First-principles data

According to BLYP, GaAlPSb in Pmm2, no. 25 (remark: doubtful: the gap is so narrow that the bands may be inverted) has an average electron effective mass of 0.14 mₑ.